r²SCAN predicts that Cl substituting for C (Cl(C)) in C2 Ga1 Ge1 Hf4 in P-6m2 (1/8 substitution) has a lattice parameter along the a axis of 3.308 Å, a c lattice constant of 13.73 Å, a ⟨d⟩ from the doped site to its 6 NNs of 2.449 Å and a per-atom volume change ΔV/V0 of 1.587 %.

r²SCAN predicts that Sr substituting for Pr (Sr(Pr)) in P3 Pr1 Zn3 in P6_3/mmc (1/6 substitution) has an electronic DOS in a window of about ±0.4 eV centered on the Fermi energy of 0.406 states/eV per atom, a spin polarization ratio near the Fermi energy of 76.05 %, a cell spin magnetic moment of 9.758 Bohr magnetons and a largest atomic spin magnetic moment of 2.068 Bohr magnetons.

SevenNet-l3i5 (machine-learned potential) predicts that Se substituting for Cl in Ag2ClF2 in Fddd (1 in 6) has a substitution energy of 0.84 eV.

r²SCAN gives the (010) face of Cd1 Mg2 Se4 Zn1 in Cm (6.3 Å thick) an electron affinity (EA) of 3.39 eV.

r²SCAN predicts that Cl substituting for O (Cl(O)) in Ca1 Ir1 O6 Sr3 in R-3c (1/24 substitution) has a substitution energy of 1.54 eV.

HSE gives vanadium substituting for Ti in Rh1 Ti2 in I4/mmm (1/18 substitution) a substitution energy of 0.53 eV.

r²SCAN predicts that the (100) face of Pd3 Sn1 in I4/mmm (8.1 Å thick) has a theoretical energy band gap of 0.00 eV.

r²SCAN gives the (100) face of Cr1 N2 Nb2 Ta1 in P4/nmm (6.1 Å thick) a surface formation energy of 2.95 J m⁻².

r²SCAN predicts that a neutral B interstitial (B(i)) in Te1 Ti3 in Pm-3n (32-atom host supercell) has an electronic DOS in a window of about ±0.4 eV centered on the Fermi energy of 1.128 states/eV per atom.

GGA-PBEsol predicts that Ca3CuIn3Si2 in P-62m has a B0 of 60 GPa.

GGA-PBEsol gives a neutral Lu vacancy defect (Vac(Lu)) in a sheet of Br2 Lu1 S2 Sc1 (36-site supercell, all Δμ = 0 relative to the elemental phases) a formation energy of 9.52 eV.

HSE predicts that K3NbSe2Te2 in Fmm2 has a lattice parameter along the a axis of 10.88 Å, a b lattice parameter of 12.67 Å, a c lattice constant of 8.612 Å, a D_calc of 3.485 g/cm3, a mean NN distance of 2.809 Å and a shortest interatomic distance d_min of 2.368 Å.